Simulation summary

Ca-doped orthorhombic Pbcn HfO₂ with 3.12% of cation sites doped and charge-compensating O vacancies on 1.56% of O sites, clamped to the polar phase's (111) plane at +3% biaxial strain, in its own lowest orientation, one quasi-random Hf31CaO63 cell | HSE06 on r²SCAN+rVV10 geometries (remark: not checked against measurements) | highest filled level relative to the polar Pca21 film's (aligned at the anions) -0.21 eV | lowest empty level relative to the polar Pca21 film's (aligned at the anions) -0.05 eV
zinc-blende SiGe in F-43m, interstitial H, an ordered alloy, charge 0, spin 1/2, about C3v symmetry, nucleus: Ge with 4 Si at 2.38 to 2.41 Å and 1 H at 2.69 Å, 3.86 Å from the atom with the most spin, mean of 3 alike | HSE (remark: this charge is never the stable one; probably depends on the cell's size; sensitive to the k-mesh) | net spin on the atom (in its Voronoi cell) 0.025 electrons | net s spin on the atom (in its PAW sphere) 0.002 electrons | net p spin on the atom (in its PAW sphere) 0.015 electrons | net d spin on the atom (in its PAW sphere) 0.001 electrons
Si-I, Scᵢ, net spin 0 μB at charge +3 and 1 μB at charge +2 | r²SCAN (remark: one charge would lose its carrier to a band; this method missed its lab check) | transition level above valence band (+3/+2) -0.10 eV | transition level below conduction band (+3/+2) 0.87 eV
InGaZnO₄ quenched into the amorphous state at 270 K ps⁻¹, O atom (bonded to 2 In and 2 Zn; 2.87 Å from the defect) at interstitial H (charge -1; as a hydroxyl; nearest metals Zn at 2.6 Å, In at 2.7 Å, In at 2.7 Å, In at 2.7 Å and In at 2.9 Å) | HSE06 on r²SCAN geometries (remark: such values missed their lab check; a learned potential made the glass; it may ionize in a larger cell; metals trap two of the electrons, and in HSE06 such forms are almost never as stable as charge +1) | quadrupole coupling C_Q of ¹⁷O -1.83 MHz
amorphous In-Ga-Zn oxide (In:Ga:Zn = 1:1:4), O atom (of those within 4 Å) whose 1s level changes most at an O vacancy holding one H (charge +1) | HSE06 ΔSCF on r²SCAN geometries (remark: not checked against measurements; a learned potential made the glass; without the cell's charged background, about 0.2 eV higher per unit of positive charge; some sites include a lasting rearrangement of the glass) | core-level O 1s binding-energy shift (relative to its element's mean in the defect-free film, mean over 12 sites) 0.23 eV | core-level O 1s binding-energy shift (relative to its element's mean in the defect-free film, lowest of 12 sites) -0.86 eV | core-level O 1s binding-energy shift (relative to its element's mean in the defect-free film, highest of 12 sites) 0.81 eV | core-level O 1s binding-energy shift (relative to its element's mean in the defect-free film, mean over the 3 sites where it's bonded to 1 Ga and 3 Zn) 0.22 eV | core-level O 1s binding-energy shift (relative to its element's mean in the defect-free film, mean over the 3 sites where it's bonded to 2 In and 2 Zn) 0.48 eV | core-level O 1s binding-energy shift (relative to its element's mean in the defect-free film, mean over the 3 sites where it's bonded to 4 Zn) 0.21 eV
gaseous Ru(CO)2(py), name: dicarbonyl(pyridine)ruthenium | ωB97M-V//ωB97X-D3(BJ) (remark: not checked against measurements) | adiabatic ionization energy 6.03 eV
H interstitial near the amorphous HfO₂/amorphous InGa₃Zn₂O₈ interface, 6.0 Å into the amorphous HfO2 from interface 2, bonded to 1 O at charge +1, bonded to 2 Hf at charge -1, Fermi level at the VBM of amorphous InGa3Zn2O8, against H2 molecules | HSE (remark: one site in one model; not converged with the cell's size; not checked against measurements) | formation energy (charge +1) -3.29 eV
amorphous Al2O3 with 7.2 OH per nm², HfCl4 adsorbed, 1.11 nm² cell | r²SCAN+rVV10 (remark: includes a surface proton's move; one patch of a glass that a learned potential made; the slab has a lower form) | change in the cell's dipole moment on adsorption (positive if its positive end points outward) -0.83 e Å | zero-point correction to the adsorption energy 0.08 eV | harmonic entropy of adsorption (250 °C, 1 bar) -199 J/(mol K)
Ta_3 cluster on the clean InP(110) surface, lowest form found, including any reaction with the surface | r²SCAN+rVV10 (remark: this method missed its lab check; may include a change of the surface itself; an atom lies within the surface; it reacts with the surface, and a lower structure may well be missing) | binding energy per atom against isolated adatoms (positive if bound) 1.46 eV | energy per atom relative to the bulk metal 0.89 eV | binding energy per atom against free atoms (positive if bound) 7.41 eV
the gas-phase dissociative ionization e⁻ + HfCpH2 → HfCpH⁺ + H + 2 e⁻ | r²SCAN-D4//ωB97X-D3(BJ) (remark: not checked against measurements) | thermochemical threshold energy at 0 K 9.27 eV
amorphous SiO₂ surface with an OH density of 4.1 nm⁻², reaction O-H* + HfCl4 → O-HfCl3* + HCl at a full inhibitor layer of bis(dimethylamino)dimethylsilane (bound by SiMe2(NMe2)2 + H* → SiC4H12N* + C2H7N; 2.1 per nm²), 1.45 nm² cell, gas at 10 Pa | transition-state theory on optB88-vdW//r²SCAN+rVV10 (remark: not checked against measurements; from a constrained structure, not a true saddle; one patch of a glass that a learned potential made; the slab has a lower form; the top may be a constrained point on the way into the layer; with estimated vibrations) | Arrhenius activation energy of the reaction from the adsorbed state (250 °C) 0.51 eV | log10 of the rate constant of the reaction from the adsorbed state in s⁻¹ (250 °C) 8.2 | log10 of the reverse rate constant in s⁻¹ (250 °C) 9.8 | log10 of the reaction probability per collision (250 °C) -0.4
clean Ru(0001), ordered monolayer of the sulfonic acid C18H38O3S (R-SO3H → RSO3* + ½ H2, R = octadecyl), 3.17 molecules per nm², 1 per cell | r²SCAN+rVV10 on rev-vdW-DF2 geometries (remark: this kind of calculation missed its lab check; such changes were mostly too negative) | change in work function on coating -2.48 eV
amorphous In-Ga-O with In:Ga = 1:1, O atom (of a hydroxyl; neighbours In at 2.13 Å (which has 6 O), In at 2.13 Å (5 O); H at 0.982 Å; 0.98 Å from the defect) at interstitial H (charge +1; as a hydroxyl; nearest metals Ga at 2.4 Å, In at 2.7 Å, In at 2.8 Å, Ga at 3.1 Å and Ga at 3.3 Å) | r²SCAN ΔSCF (remark: a learned potential made the glass; without the cell's charged background, about 0.2 eV higher per unit of positive charge) | core-level O 1s binding-energy shift (relative to its element's mean in the defect-free film) 1.03 eV
dissociative electron ionisation of an isolated N₂H molecule giving neutral NH, N⁺ and 2 outgoing electrons, parent molecule: diazenyl radical | PBE0-D3(BJ)//ωB97X-D3(BJ) (remark: not checked against measurements; the neutral has a lower form) | thermochemical threshold energy at 0 K 20.73 eV
Pt₂LuSi₂ in I4/mmm, r2SCAN structure | HSE | mean Fermi velocity 6.89 ×10⁵ m/s
interstitial H near the interface of SiO2 on Si(110), 5.2 Å into the amorphous SiO2 from interface 2, bonded to 1 O at charge +1, bonded to 1 Si at charge -1 | HSE (remark: one site in one model; this method missed its lab check) | isotropic H-1 hyperfine coupling of the atom with the most spin (charge state 0) 1460.6 MHz
the aqueous cleavage of the Si-O bond of Si(OH)3-OZr(OH)3 (a cluster model of a silicate of Zr) by HF, 3 further explicit waters, etchant at 1 mol/L, associative path | r²SCAN-D4/SMD//B3LYP-D4 (remark: this method missed its lab check; the metal has fewer neighbors than in many solids, so may react far more easily than its film; the metal may hold too few waters; forms with a further bridge, which can be much lower, were left out) | Gibbs energy barrier at 25 °C (largest rise from the reactants or any minimum reached first) 65.8 kJ/mol | log10 of the Eyring rate per bond in s⁻¹ (25 °C, 1 mol/L of etchant) 1.3
amorphous HfO₂ surface with an OH density of 6.7 nm⁻², reaction O-H* + Hf(NEtMe)4 → O-Hf(NEtMe)3* + HNEtMe (Hf(NEtMe)4 = tetrakis(ethylmethylamido)hafnium) at a full inhibitor layer of bis(dimethylamino)dimethylsilane (bound by SiMe2(NMe2)2 + H* → SiC4H12N* + C2H7N; 1.7 per nm²), 1.19 nm² cell | optB88-vdW//r²SCAN+rVV10 (remark: not checked against measurements; a surface atom is drawn up, over an unknown barrier; an unconfirmed saddle; one patch of a glass that a learned potential made) | transition-state energy (relative to the separated reactants) 0.40 eV | activation barrier (from the adsorbed state) 1.73 eV | shift of the transition-state energy by the inhibitor (inhibited less uninhibited surface, each at its best site) 2.58 eV
H diffusion along the coincidence interface of Ru(0001) with Ti-terminated TiN(111), matched at 16:13 surface cells, rotated by 13.9°, TiN strained by 0.3% and 0.3% | r²SCAN (remark: this method missed its lab check; an idealized interface) | energy of the substitutional H above the most stable state of H there 1.59 eV | energy of the interstitial H above the most stable state of H there 0.00 eV
2H-MoS₂, C_{S}, 2H polytype, at the measured lattice, charge -2, atom: S with 3 Mo at 2.42 Å and 1 C at 2.76 Å, 2.8 Å from the defect | r²SCAN | Bader charge of S (ground state) -0.65 e | change in the Bader charge of S (from the perfect crystal) -0.02 e
clean Mo(110), MoOCl4 adsorbed on a full inhibitor layer of 3-hexyne (bound by hexyne → C6H9* + ½ H2; 3.3 per nm²), less one molecule per cell,, 1.54 nm² cell, gas at 10 Pa | transition-state theory on optB88-vdW//r²SCAN+rVV10 (remark: not checked against measurements; with estimated vibrations) | log10 of the equilibrium fractional coverage by the intact molecule, ignoring reactions (400 °C) 0.0
hydroxylated wurtzite ZnO(0001) (5.6 bridging OH/nm²), surface O atom (bonded to H and 2 Zn; accepting an H bond from O; 0.1 Å above the adsorbate-free surface's top heavy atom) beside reacted EtOH (split into C2H5O (on Zn) and H (on O)), coverage 0.92 per nm² | r²SCAN+rVV10 (remark: the slab has an unscreened polarization field; other products may be lower) | bond length O-H 0.96 Å | shortest bond length O-Zn 2.08 Å | longest bond length O-Zn 2.10 Å | hydrogen-bond length from H to its acceptor (accepted from O) 1.76 Å
substitutional magnesium impurity on a host site 2.2 Å below the stepped (211) face of iridium | rev-vdW-DF2 (remark: this method missed its lab check on pure metals) | substitution energy (Mg taken from solid Mg, Ir returned to solid Ir) -1.07 eV | segregation energy (from the like site 4.6 Å deep, negative if this site is favored) -0.56 eV
NH₃ on a tetragonal MoSi₂(110) surface terminated by both Mo and Si atoms | detailed balance with unit sticking on rev-vdW-DF2 (remark: this method missed its lab check on binding energies) | log10 of the desorption rate constant in s⁻¹ (200 °C) 3.6 | log10 of the desorption rate constant in s⁻¹ (300 °C) 5.6 | log10 of the desorption rate constant in s⁻¹ (400 °C) 7.0